(101) surface of α-cristobalite SiO2 bearing 2.4 trimethylsiloxy and 2.4 OH groups per square nanometer, C atom (in a molecule with no bond to the surface; bonded to 3 H and N; C-N 1.46 Å) of intact adsorbed Sn(NMe2)4, areal coverage of 0.61 per square nanometer by PBEsol ΔSCF on r²SCAN+rVV10 geometries (remark: its lab check passed, but had no case like this; one of several forms of this termination; at best metastable, as a reacted form is lower) => C 1s BE (vs. E_vac of the adsorbate-free surface, one-point calibration to experiment) 289.69 eV